First-principles data

IrGa3 (Cmcm) was studied in DFT (r2SCAN), where its per-atom electron population of the occupied Ir(5d) states equals 8.1, its centre of gravity of the occupied Ir 5d states with respect to the Fermi energy equals -3.20 eV, its per-atom electron population of the occupied Ga(4s) states equals 1.1, its centre of gravity of the occupied Ga 4s states with respect to the Fermi energy equals -6.50 eV, its per-atom electron population of the occupied Ga(4p) states equals 2.0 and its centre of gravity of the occupied Ga 4p states with respect to the Fermi energy equals -4.30 eV. nickel selenide (R-3m) was studied in r²SCAN+rVV10, where its per-atom electron population of the occupied Ni(3d) states equals 8.8, its centre of gravity of the occupied Ni 3d states with respect to the Fermi energy equals -2.18 eV, its per-atom electron population of the occupied Se(4p) states equals 4.4 and its centre of gravity of the occupied Se 4p states with respect to the Fermi energy equals -4.26 eV.